{"compound": "Rb2NaYCl6", "space_group": "Fm-3m", "system": "(110) surface", "method": "DFT-r2SCAN", "ionization potential [eV]": 7.22}